| crystal | symmetry | case | method | remark | onset of strong absorption (10 per μm) [eV] | reflectance at 589 nm [%] | refractive index at 589 nm | extinction coefficient at 589 nm | refractive index at 193 nm | extinction coefficient at 193 nm | measured |
|---|---|---|---|---|---|---|---|---|---|---|---|
| CdI2-type SiS₂ | - | - | HSE06+D3(BJ) | - | 4.556 | 21.00 | 2.692 | 0.000 | 3.523 | 1.415 | - |
| trigonal BiMgRbCl₆ | P312 | under an applied pressure of 4.5 GPa | AK13 | - | 4.999 | 8.349 | 1.813 | 0.000 | 2.123 | 1.457 | - |
| tetragonal Mg₃BN₃ | P4/mmm | -1% (001) biaxial strain | TASK | - | 4.513 | 12.22 | 2.068 | 0.104 | 2.187 | 0.359 | - |
| rhombohedral ZrPbAl₂O₆ | R3 | - | r2SCAN meta-GGA | - | 3.971 | 14.97 | 2.262 | 0.000 | 2.644 | 0.981 | - |
| monoclinic LiNaK₄B₂P₄ | Cm | - | r2SCAN meta-GGA | - | 2.656 | 20.34 | 2.643 | 0.000 | 1.721 | 1.196 | - |
| monoclinic CdI₃ | C2 | +1.6% (100) biaxial strain | r2SCAN meta-GGA | - | 2.533 | 19.83 | 2.606 | 0.002 | 2.064 | 0.839 | - |
| Ge2SiN4 | I-42d | -1% uniaxial strain along [001] | evGW0@PBEsol | - | 6.074 | 12.86 | 2.118 | 0.000 | 2.582 | 0.202 | - |
| monoclinic BiLaSrBaO₆ | Cm | - | rMS-RPBEl | - | 3.199 | 14.81 | 2.251 | 0.000 | 2.993 | 1.162 | - |
| cubic RhRb₃H₆ | Fm3̄m | under an applied pressure of 3 GPa | HSEsol | - | 5.551 | 9.362 | 1.882 | 0.000 | 2.078 | 1.374 | - |
| NiAs-type BaO | P6₃/mmc | (112̄0) plane strained biaxially by -2.4%, remaining dimensions unchanged | GW (G₀W₀@PBEsol) | - | 4.929 | 12.13 | 2.069 | 0.000 | 2.353 | 0.816 | unstrained BaO (Fm-3m): refractive index 1.98 (at 589 nm, made by fusion) |
| cubic CoRb₃H₆ | Fm3̄m | +1.2% (111) biaxial strain | DFT (PBEsol) | - | 3.758 | 12.33 | 2.082 | 0.003 | 1.331 | 0.819 | - |
| orthorhombic InS | Pnnm | +3.38% shear deformation between [010] and [100] | TASK | - | 2.832 | 22.76 | 2.824 | 0.000 | 2.084 | 1.778 | - |
| tetragonal Ba₂TeSe₂ | I4/mmm | - | PBE0 | - | 3.338 | 20.39 | 2.647 | 0.000 | 1.933 | 1.392 | - |
| monoclinic ZnPbMg₂Te₄ | Pm | uniaxial strain ε = +1.5% along [100] | GW (G₀W₀@PBEsol) | - | 2.546 | 26.97 | 3.161 | 0.010 | 1.706 | 2.149 | - |
| tetragonal SnCdAg₂Te₄ | I4̄2m | uniaxial strain ε = +1% along [001] | M11 | - | 4.591 | 16.44 | 2.364 | 0.000 | 2.544 | 0.865 | - |
| cubic U₂RbKO₆ | Fm3̄m | - | HSE06 hybrid DFT | doubtful: the result may have an error that comes from the set-up or the analysis | 6.139 | 11.22 | 2.008 | 0.000 | 2.775 | 0.442 | - |
| trigonal Bi₂SrO₆ | P3̄1m | - | DD-r2SCANH | - | 4.182 | 10.85 | 1.982 | 0.000 | 2.062 | 0.518 | - |
| trigonal Zr₂Sn₂S₇Se | P3m1 | - | mTASK | - | 2.531 | 25.07 | 3.003 | 0.068 | 2.615 | 1.359 | - |
| K2O | Pnma | - | r2SCAN meta-GGA | - | 4.282 | 8.603 | 1.830 | 0.000 | 1.332 | 0.919 | - |
| orthorhombic Au₂SrGeTe₄ | I222 | - | r2SCAN meta-GGA | doubtful: it relaxed to a cell whose proportions differ from the given one's by over 8% | 1.812 | 36.81 | 3.874 | 0.876 | 1.300 | 2.014 | - |
| orthorhombic SeO₂ | Pmc2₁ | +2% (010) biaxial strain | r2SCAN+D3(BJ) | - | 4.376 | 13.44 | 2.158 | 0.000 | 2.038 | 1.462 | unstrained SeO2 (P42/mbc): refractive index 1.76 (at 589 nm) |
| rhombohedral Tl₂SrBaI₆ | R3 | uniaxial strain ε = +3% along [0001] | DFT (PBEsol) | - | 3.602 | 15.40 | 2.292 | 0.000 | 1.377 | 1.399 | - |
| Fr2TeCl6 | Fm-3m | +2.4% biaxial strain in the (110) plane, other dimensions held | r2SCAN meta-GGA | - | 3.225 | 12.33 | 2.082 | 0.000 | 0.504 | 0.045 | - |
| Ni2In-type SrF2 | P63/mmc | - | r2SCAN meta-GGA | - | 8.348 | 4.743 | 1.557 | 0.000 | 1.690 | 0.000 | SrF2 (Fm-3m): refractive index 1.442 (at 589 nm, 298 K) |
| rhombohedral PbSnSr₈O₁₂ | R3̄ | - | mBJ | - | 4.003 | 9.268 | 1.875 | 0.000 | 2.098 | 0.801 | - |
| tetragonal AlNa₂H₅ | P4/mmm | +1.2% (110) biaxial strain | r2SCAN+rVV10 | - | 5.305 | 7.747 | 1.771 | 0.000 | 2.531 | 0.818 | - |
| alpha-Mg₂C₃ | - | - | HSE06 hybrid DFT | - | 3.813 | 17.51 | 2.439 | 0.000 | 1.682 | 1.555 | - |
| CsRbI2O6 | Pm | on the lattice of CsKI2O6 | HSE06 hybrid DFT | - | 4.841 | 8.447 | 1.819 | 0.000 | 1.973 | 0.626 | - |
| monoclinic GaCuOS | P2₁/c | - | DFT (PBEsol) | - | 2.136 | 22.81 | 2.744 | 0.450 | 2.185 | 1.264 | - |
| tetragonal ZrBaO₃ | I4/mcm | +2.25% shear deformation between [100] and [001] | GW (G₀W₀@r2SCAN) | - | 5.536 | 13.05 | 2.131 | 0.000 | 2.774 | 0.543 | - |
| Zn8S5Se2Te | P3m1 | +1.5% biaxial strain in the (0001) plane | PBE0 | - | 4.425 | 17.11 | 2.411 | 0.012 | 3.037 | 1.308 | - |
| NiN4H6O4 | C2/m | at 2 GPa | rev-vdW-DF2 | - | 2.346 | 18.81 | 2.514 | 0.192 | 1.188 | 0.462 | - |